Computed values

| crystal | case | method | remark | result |
|---|---|---|---|---|
| low-density non-crystalline InGaZnO$_{4}$ (mass density 5.24 g/cm³) | O atom (bonded to 1 In, 1 Ga and 1 Zn; 3.42 Å from the defect) at interstitial H (charge -1; as a hydroxyl; nearest metals Ga at 2.5 Å, Ga at 2.7 Å, In at 2.7 Å, Ga at 3.3 Å and Zn at 3.3 Å) | LAK on r2SCAN geometries | such values missed their lab check; a learned potential made the glass; metals trap two of the electrons, and in HSE06 such forms are almost never as stable as charge +1; includes a lasting rearrangement of the glass | ¹⁷O C_Q 6.40 MHz |
| amorphous indium zinc oxide with an atomic In:Zn ratio of 1:1 | O atom (bonded to 2 In and 2 Zn; 3.93 Å from the defect) at interstitial H (charge +1; as a hydroxyl; nearest metals Zn at 2.2 Å, Zn at 2.3 Å, In at 2.4 Å, Zn at 2.8 Å and In at 2.9 Å) | LAK on r2SCAN geometries | such values missed their lab check; a learned potential made the glass | ¹⁷O C_Q 2.60 MHz |
| amorphous indium gallium oxide with an atomic In:Ga ratio of 1:1 | O atom (bonded to 3 Ga at 1.86 to 1.95 Å), pristine, quenched model 2 | r2SCAN with semicore states | such values missed their lab check; a learned potential made the glass | ¹⁷O C_Q 6.13 MHz |
| amorphous In2O3 | O atom (bonded to 4 In; 3.04 Å from the defect) at interstitial H (charge -1; as H on metal; nearest metals In at 1.9 Å, In at 2.0 Å, In at 2.8 Å, In at 2.8 Å and In at 3.1 Å) | r²SCAN | such values missed their lab check; a learned potential made the glass; usually not the lowest form at this charge; includes a lasting rearrangement of the glass | ¹⁷O C_Q -2.32 MHz; asymmetry η$_{Q}$ of the quadrupole coupling tensor 0.18 |
| amorphous indium gallium oxide with an atomic In:Ga ratio of 2:1 | O atom (bonded to 3 In and 1 Ga; 2.69 Å from the defect) at interstitial H (charge -1; as a hydroxyl; nearest metals In at 2.4 Å, In at 2.6 Å, In at 2.7 Å, In at 2.8 Å and Ga at 3.1 Å) | LAK on r2SCAN geometries | such values missed their lab check; a learned potential made the glass; metals trap two of the electrons, and in HSE06 such forms are almost never as stable as charge +1; the sign means little, as η is near 1 | ¹⁷O C_Q 1.03 MHz |
| amorphous In-Ga-Zn-O (In:Ga:Zn = 3:1:1) | O atom (bonded to 2 In and 1 Ga at 1.88 to 2.15 Å) (the lower in coupling of 2 such), pristine, quenched model 4 | LAK on r2SCAN geometries | such values missed their lab check; a learned potential made the glass | ¹⁷O C_Q 2.31 MHz |
| amorphous indium zinc oxide with an atomic In:Zn ratio of 1:2 | O atom (bonded to 1 In and 3 Zn; 3.26 Å from the defect) at an O vacancy holding two H (charge 0; as two H on metals; the missing O was bonded to 2 In and 2 Zn; nearest metals Zn at 1.9 Å, In at 2.1 Å, In at 2.2 Å, Zn at 3.0 Å and Zn at 3.3 Å) | HSE06 on r2SCAN geometries | such values missed their lab check; a learned potential made the glass | ¹⁷O C_Q 1.93 MHz |
| amorphous In-Ga-Zn-O (In:Ga:Zn = 2:1:1) | O atom (bonded to 3 In and 1 Ga; 3.99 Å from the defect) at interstitial H (charge -1; as a hydroxyl; nearest metals Zn at 2.5 Å, Zn at 2.6 Å, Ga at 2.7 Å, In at 2.8 Å and Ga at 3.0 Å) | LAK on r2SCAN geometries | such values missed their lab check; a learned potential made the glass; the structure isn't a minimum in HSE06; metals trap two of the electrons, and in HSE06 such forms are almost never as stable as charge +1; includes a lasting rearrangement of the glass | ¹⁷O C_Q 4.28 MHz |
| amorphous In-Ga-Zn-O (In:Ga:Zn = 4:1:1) | O atom (bonded to 2 In and 2 Zn; 3.85 Å from the defect) at interstitial H (charge -1; as a hydroxyl; nearest metals Ga at 2.3 Å, In at 2.4 Å, In at 2.6 Å, Zn at 2.7 Å and In at 2.7 Å) | r²SCAN | such values missed their lab check; a learned potential made the glass; metals trap two of the electrons, and in HSE06 such forms are almost never as stable as charge +1 | ¹⁷O C_Q 1.85 MHz; asymmetry η$_{Q}$ of the quadrupole coupling tensor 0.56 |
| amorphous In-Ga-Zn-O (In:Ga:Zn = 1:1:4) | O atom (bonded to 1 In and 3 Zn; 3.73 Å from the defect) at interstitial H (charge +1; as a hydroxyl; nearest metals In at 2.5 Å, Zn at 2.5 Å, Zn at 2.5 Å, Zn at 2.7 Å and In at 2.8 Å) | r²SCAN | such values missed their lab check; a learned potential made the glass; includes a lasting rearrangement of the glass | ¹⁷O C_Q 2.93 MHz; asymmetry η$_{Q}$ of the quadrupole coupling tensor 0.18 |
| amorphous indium gallium oxide with an atomic In:Ga ratio of 3:1 | O atom (bonded to 2 In and 1 Ga; 3.50 Å from the defect) at an O vacancy holding one H (charge -1; as H on metal; the missing O was bonded to 3 In and 1 Ga; nearest metals Ga at 1.3 Å, In at 1.7 Å, In at 2.6 Å, In at 2.6 Å and In at 3.7 Å) | LAK on r2SCAN geometries | such values missed their lab check; a learned potential made the glass; metals trap two of the electrons, and in HSE06 such forms are almost never as stable as charge +1 | ¹⁷O C_Q 5.19 MHz |
| amorphous In-Zn oxide (In:Zn = 1:3) | O atom (bonded to 4 Zn; 2.57 Å from the defect) at interstitial H (charge -1; as a hydroxyl; nearest metals Zn at 2.3 Å, Zn at 2.5 Å, Zn at 2.6 Å, In at 2.7 Å and Zn at 3.0 Å) | LAK on r2SCAN geometries | such values missed their lab check; a learned potential made the glass; it may ionize in a larger cell; metals trap two of the electrons, and in HSE06 such forms are almost never as stable as charge +1 | ¹⁷O C_Q -2.85 MHz |
| amorphous In-Ga-Zn-O (In:Ga:Zn = 2:3:1) | O atom (bonded to 2 In and 1 Zn; 2.83 Å from the defect) at interstitial H (charge -1; as H on metal; nearest metals In at 1.8 Å, In at 2.1 Å, Ga at 2.9 Å, In at 3.0 Å and Ga at 3.4 Å) | HSE06 on r2SCAN geometries | such values missed their lab check; a learned potential made the glass; usually not the lowest form at this charge | ¹⁷O C_Q 5.42 MHz |
| amorphous In-Ga-Zn-O (In:Ga:Zn = 3:2:1) | O atom (bonded to 3 In and 1 Zn at 2.02 to 2.34 Å), pristine, quenched model 1 | r²SCAN | such values missed their lab check; a learned potential made the glass | ¹⁷O C_Q 3.34 MHz; asymmetry η$_{Q}$ of the quadrupole coupling tensor 0.28 |
| amorphous gallium zinc oxide with an atomic Ga:Zn ratio of 2:1 | O atom (bonded to 2 Ga and 2 Zn; 2.98 Å from the defect) at an O vacancy holding one H (charge -1; as H on metal; the missing O was bonded to 2 Ga and 1 Zn; nearest metals Ga at 1.3 Å, Ga at 2.0 Å, Zn at 2.1 Å, Ga at 3.1 Å and Ga at 3.3 Å) | HSE06 on r2SCAN geometries | such values missed their lab check; a learned potential made the glass; metals trap two of the electrons, and in HSE06 such forms are almost never as stable as charge +1 | ¹⁷O C_Q -2.74 MHz |
| amorphous In-Ga-Zn-O (In:Ga:Zn = 10:1:1) | O atom (bonded to 4 In at 2.10 to 2.58 Å), pristine, quenched model 2 | HSE06 on r2SCAN geometries | such values missed their lab check; a learned potential made the glass | ¹⁷O C_Q -3.20 MHz |